Computed values

crystal	symmetry	system	method	remark	result
wurtzite AlN	P63mc	B on Al's site next to Li on Al's site, charge -1, C1 symmetry, atom: the defect's B, with 4 N as neighbours	r2SCAN	further local modes may be missing	highest single-atom vibrational wavenumber with all other atoms frozen 686 1/cm; Einstein wavenumber along the intermediate principal axis (all other atoms fixed) 626 1/cm; ν̃_E (softest axis, all other atoms fixed) 544 1/cm
diamond (carbon)	-	Si at a substitutional site neighboring N at a substitutional site, charge 0, Cs symmetry, atom: the defect's N, with 2 C and 1 Si as neighbours	RPBE at r2SCAN's lattice	-	highest single-atom vibrational wavenumber with all other atoms frozen 1056 1/cm
h-boron nitride	-	C at the B position neighboring C at the B position, at the measured lattice, charge +1, C2v symmetry, atom: one of the defect's two C, with 3 N as neighbours	r2SCAN	-	highest single-atom vibrational wavenumber with all other atoms frozen 1171 1/cm; Einstein wavenumber along the intermediate principal axis (all other atoms fixed) 1157 1/cm; ν̃_E (softest axis, all other atoms fixed) 435 1/cm
4H-silicon carbide	No. 186	Be at the Si position, 4H polytype, charge -1, Cs symmetry, atom: the defect's Be, with 4 C as neighbours	r2SCAN	-	highest single-atom vibrational wavenumber with all other atoms frozen 608 1/cm; Einstein wavenumber along the intermediate principal axis (all other atoms fixed) 594 1/cm; ν̃_E (softest axis, all other atoms fixed) 411 1/cm
gallium arsenide	-	N at the As position neighboring Mg at the Ga position, charge -1, C3v symmetry, atom: the defect's Mg, with 1 N and 3 As as neighbours	r2SCAN	-	highest single-atom vibrational wavenumber with all other atoms frozen 307 1/cm; Einstein wavenumber along the intermediate principal axis (all other atoms fixed) 253 1/cm; ν̃_E (softest axis, all other atoms fixed) 252 1/cm
indium phosphide	-	O at the P position, charge 0, Td symmetry, atom: the defect's O, with 4 In as neighbours	r2SCAN	may depend on the cell's size and k-points	highest single-atom vibrational wavenumber with all other atoms frozen 242 1/cm; Einstein wavenumber along the intermediate principal axis (all other atoms fixed) 241 1/cm; ν̃_E (softest axis, all other atoms fixed) 240 1/cm
monoclinic ZrO2	P21/c	Nb on Zr's site next to Si on Zr's site, charge +1, C1 symmetry, atom: the defect's Si, with 4 O as neighbours	r2SCAN	-	highest single-atom vibrational wavenumber with all other atoms frozen 634 1/cm; Einstein wavenumber along the intermediate principal axis (all other atoms fixed) 609 1/cm; ν̃_E (softest axis, all other atoms fixed) 508 1/cm
HfSiO4	I41/amd	Al on Si's site next to F on O's site, charge 0, Cs symmetry, atom: the defect's F, with 1 Al, 2 Hf and 2 O as neighbours	r2SCAN	-	highest single-atom vibrational wavenumber with all other atoms frozen 575 1/cm; Einstein wavenumber along the intermediate principal axis (all other atoms fixed) 298 1/cm; ν̃_E (softest axis, all other atoms fixed) 201 1/cm